First-principles data

* H-passivated Si0.5Ge0.5(001)-(2×1) strained to the Si lattice constant (−2.0%), reaction H* + H* → H2(g) (recombinative desorption) at neighbouring atoms of two dimers in one row (Si-H and Ge-H), 2.36 nm² slab cell: RPBE//r2SCAN+rVV10 (remark: not checked against measurements; one random arrangement of the alloy) reaction energy (to the separated products) 1.78 eV, reaction energy (to the adsorbed products, before desorption) 1.83 eV, desorption energy of the gaseous product -0.04 eV
* Ga2Se3 analogue of monolayer α-In2Se3, biaxial strain: -1%, starting geometry for relaxation: polar, metal coordination: 4 (bottom), 6 (top): r2SCAN meta-GGA (remark: not checked against measurements) lattice constant 3.755 Å, thickness between its outer atomic planes 6.32 Å, height of the middle anion above the metals' mean 0.358 Å, out-of-plane 2D polarization (positive upward) -11.46 pC/m, electrostatic potential step (vacuum above minus below) -1.295 V, mean in-plane 2D stress (positive if tensile) -1.43 N/m
* aqueous cleavage of the Si-N bond of Si(OSi(OH)3)(OH)2-NHSiH3 (a cluster model of nitride with silica on it) by H3PO4, 3 additional explicit water molecules, 1 M etchant, associative mechanism: ωB97M-V/C-PCM//B3LYP-D4 (remark: this method missed its lab check; the change with temperature is unreliable; ωB97M-V's Si-N barriers are far below those from measured etch rates) log10 of the Eyring rate per bond in s⁻¹ (80 °C, 1 mol/L of etchant) 6.8, log10 of the Eyring rate per bond in s⁻¹ (160 °C, 1 mol/L of etchant) 5.7
* gaseous TeMe(NHMe): PBE0-D3(BJ) dipole moment 1.83 D, HOMO energy -5.86 eV, calculated HOMO-LUMO gap 5.18 eV, zero-point energy 237.7 kJ/mol, standard entropy at 298 K 350 J/(mol K), harmonic wavenumber of the strongest infrared band 507 cm-1
* amorphous oxide with a metal composition of In:Ga:Zn = 2:1:3, O atom (bonded to 2 In and 2 Zn; 3.13 Å from the defect) at interstitial H (charge +1; as a hydroxyl; nearest metals Zn at 2.5 Å, Zn at 2.5 Å, In at 2.7 Å, Zn at 2.7 Å and In at 3.0 Å): r2SCAN meta-GGA (remark: such values missed their lab check; a learned potential made the glass; the sign means little, as η is near 1) quadrupole coupling C_Q of ¹⁷O 1.16 MHz, field-gradient asymmetry η 0.98
* the gas-phase dissociative electron attachment e⁻ + SiHBrI → SiHBr + I⁻: PBE0-D3(BJ)//ωB97X-D3(BJ) (remark: not checked against measurements) thermochemical threshold energy at 0 K -0.83 eV
* tetragonal (P42/nmc) HfO2 with Gd on 12.5% of the cation sites, Ti on 6.25% of the cation sites and compensating vacancies on 3.12% of the O sites, stress-free, one quasi-random Hf26Gd4Ti2O62 cell: HSE06 hybrid DFT (remark: not checked against measurements; the tetragonal cell is distorted, and is tetragonal only on average; nearer to cubic than to tetragonal; 4f levels left out) calculated band gap (counting any defect levels) 4.8 eV
* overlayer of Al2O3 on (001)-oriented GaAs terminated by arsenic atoms, O atom (bonded to 3 Al at 1.72 to 1.86 Å; 5.9 Å into the amorphous Al2O3 from the interface) in a stack: r2SCAN ΔSCF on HSE06 geometries (remark: atoms' shifts narrowly missed their lab check; one small model of the interface) core-level O 1s binding-energy shift (relative to the mean line inside the amorphous Al2O3) -0.02 eV
* 5-coordinated surface site of ScF3 (100), reaction Sc* + 3 F* + CO(g) → Sc vacancy + ScF3(CO)(g) at a top Sc atom (originally bonded to 5 F), lateral cell area of 1.62 nm²: r2SCAN+rVV10 (remark: not checked against measurements; the vacancy's form may be peculiar to r2SCAN+rVV10) overall reaction energy per atom removed 4.79 eV
* pristine Ru(0001), Cl atom (bonded to 3 Ru of the surface) of reacted AlMeCl2 (split into CH3AlCl (on Ru) and Cl (on Ru)), adsorbate coverage of 0.99 per nm²: r2SCAN+rVV10 (remark: other products may be lower) shortest bond length Cl-Ru (to the surface) 2.47 Å, longest bond length Cl-Ru (to the surface) 2.49 Å, height above the adsorbate-free surface's top heavy atom 1.9 Å
* Si3N4(0001) (β phase, NH2: 6.0 nm⁻², NH: 6.0 nm⁻²), F atom (no bond to the surface; accepting 3 H bonds from N) of reacted ClF3 (split into ClF2 (with no bond to the surface) and F (on N)), adsorbate coverage of 0.67 per nm²: r2SCAN ΔSCF on r2SCAN+rVV10 geometries (remark: not checked against measurements; other products may be lower) core-level F 1s binding-energy shift (relative to F bonded to Cl in gaseous ClF3, the mean over its unlike such atoms) -5.64 eV, initial-state part of the F 1s shift (relative to F bonded to Cl in gaseous ClF3, the mean over its unlike such atoms) -4.09 eV, final-state (screening) part of the F 1s shift (relative to F bonded to Cl in gaseous ClF3, the mean over its unlike such atoms) -1.55 eV
* amorphous InGaZnO4 generated with a cooling rate of 3 K/ps, Zn atom (bonded to 4 O; 3.46 Å from the defect) at an O vacancy (charge 0; the missing O was bonded to 2 Ga and 1 Zn; nearest metals Zn at 1.4 Å, Ga at 1.6 Å, Ga at 2.6 Å, Ga at 3.2 Å and Zn at 3.5 Å): r2SCAN meta-GGA (remark: such values missed their lab check; a learned potential made the glass) quadrupole coupling C_Q of ⁶⁷Zn 12.7 MHz, field-gradient asymmetry η 0.71
* gas-phase abstraction Rh(C2H4)2(acac) + H → Rh(CH3C(O)CHC(CH2)O)(C2H4)2 + H2, acac: acetylacetonate: transition-state theory with Eckart tunneling on ωB97M-V//ωB97X-D3(BJ) (remark: not checked against measurements) log10 of the rate constant in cm³ molecule⁻¹ s⁻¹ (100 °C, high-pressure limit) -14.5, log10 of the rate constant in cm³ molecule⁻¹ s⁻¹ (200 °C, high-pressure limit) -13.7, log10 of the rate constant in cm³ molecule⁻¹ s⁻¹ (300 °C, high-pressure limit) -13.1, log10 of the rate constant in cm³ molecule⁻¹ s⁻¹ (400 °C, high-pressure limit) -12.7
* reaction of [Ir(NH3)5(H2O)]³⁺ with NH3 in water to yield [Ir(NH3)6]³⁺ and H2O: PBE0-D3(BJ)/SMD//B3LYP-D4 with no outer waters (remark: the same calculation in ωB97M-V/SMD missed its lab check; the method's mean absolute error on like measurements is 8.8 log units) log10 of the binding constant at 25 °C 12.3
* A15 V3As (Pm-3n), at the r2SCAN equilibrium geometry: PBEsol + Boltzmann transport with a constant mean free path (remark: not checked against measurements) transverse orbital magnetoresistance Δρ/ρ (averaged over three axes, with field times mean free path at 100 T nm) 3.0 %, transverse orbital magnetoresistance Δρ/ρ (averaged over three axes, with field times mean free path at 1000 T nm) 76 %, longitudinal orbital magnetoresistance Δρ/ρ (averaged over three axes, with field times mean free path at 100 T nm) 0.95 %, longitudinal orbital magnetoresistance Δρ/ρ (averaged over three axes, with field times mean free path at 1000 T nm) 11 %
* amorphous oxide with a metal composition of In:Ga:Zn = 10:1:1, In atom (with a share of the trapped electrons; neighbours O at 2.10, 2.15 and 2.15 Å; nearest metal In at 2.74 Å; 2.76 Å from the defect) at interstitial H (charge -1; as a hydroxyl; nearest metals In at 2.6 Å, Zn at 2.6 Å, In at 2.7 Å, In at 2.8 Å and Zn at 2.9 Å): r2SCAN meta-GGA (remark: not checked against measurements; a learned potential made the glass; it may ionize in a larger cell; metals trap two of the electrons, and in HSE06 such forms are almost never as stable as charge +1; without the cell's charged background, about 0.2 eV higher per unit of positive charge; with the core hole its sign may differ) initial-state In 1s binding-energy shift (relative to its element's mean in the defect-free film) 0.23 eV, initial-state In 1s binding-energy shift (relative to the same atom without the defect) 0.09 eV
* gas-phase reaction MoO2Br2 + SiH3OH → MoO2(OSiH3)Br + HBr, second reactant: a molecular model of a lone silanol, in its smallest model; surface modeled: silica: ωB97X-D3(BJ) reaction entropy at 298 K and 1 bar -6.6 J/(mol K), zero-point contribution to the reaction enthalpy -9.3 kJ/mol
* 180° domain wall on (010) in polar orthorhombic (Pca21) ZrO2, keeping the tetragonal pattern, polar layers in register, biaxial ε = +2% transverse to the polar axis: HSE06 on r2SCAN+rVV10 geometries (remark: not checked against measurements) wall energy 193.4 mJ/m², barrier for the whole wall to move one step (with oxygen staying in its cation tetrahedron) 31.6 mJ/m²
* Al2 Cu1 (I4/mcm), vacancy-mediated Ru diffusion, on the Al sublattice, in a pair with one Al vacancy: PBEsol on r2SCAN geometries (remark: not checked against measurements; a lower resting form in this method isn't counted; an upper bound; activation energies built on it missed their lab check) migration barrier (in all three dimensions) 1.10 eV, top of the highest hop in which the guest moves (above the lowest guest-vacancy pair) 1.00 eV
* 3C-SiC (F-43m), Fe on Si's site, charge +1, 1 unpaired electron: HSE06 hybrid DFT (remark: from a small supercell, whose images affect the defect strongly) on-site force constant of Fe (softest direction) 18.3 eV/Å², on-site force constant of Fe (intermediate direction) 18.3 eV/Å², on-site force constant of Fe (stiffest direction) 22.8 eV/Å²
* wurtzite AlN alloyed with Si at 2.08% of the metal sites and C at 2.08% of the non-metal sites, fully relaxed, single Al47SiCN47 SQS: r2SCAN+rVV10 longitudinal sound speed along c at open circuit 11.22 km/s
* ruthenium cluster containing 4 atoms on alpha-cristobalite SiO2(101), single silanol density 4.9 per nm², non-reacted adsorption configuration: HSE06+D3(BJ)//r2SCAN+rVV10 (remark: the same calculation in r2SCAN+rVV10 missed its lab check; rests on an intact structure that is metastable against reacting with the surface; the flat form isn't level) energy of the heaped or upright form less the flat-lying form -0.36 eV
* fluorinated β-Ga2O3(010), with 2.9 terminal F and 8.7 bridging F per nm², etch step HBr(g) → Br (on 1 Ga) + H (on 1 O) (HBr splitting its H-Br bond, starting over Ga and O), periodic slab with a lateral area of 1.37 nm²: transition-state theory on rev-vdW-DF2//r2SCAN+rVV10 (remark: not checked against measurements; the surface is metastable, as it has a lower form) log10 of the rate of crossing the barrier in s⁻¹ (from the gas at 1 Torr, per free site, 250 °C) 4.0, log10 of the rate of crossing the barrier in s⁻¹ (from the gas at 1 Torr, per free site, 600 °C) 3.4, log10 of the rate constant of crossing the barrier in s⁻¹ (from the adsorbed state, 25 °C) 5.4, log10 of the rate constant of crossing the barrier in s⁻¹ (from the adsorbed state, 250 °C) 8.5, log10 of the rate constant of crossing the barrier in s⁻¹ (from the adsorbed state, 600 °C) 10.1
* Ca/Hf co-substituted wurtzite AlN with cation-site fractions of 8.33% Ca and 8.33% Hf, zero pressure, single Al40Ca4Hf4N48 SQS realization, uniform (no nucleation or domain walls) switching through the layered hexagonal structure: r2SCAN meta-GGA (remark: not checked against measurements) switching barrier 201.1 meV per formula unit, energy of the reversed state relative to the start, with the dopants left in place 15.9 meV per formula unit, spontaneous polarization (half the charge switched along c) 122.3 μC/cm²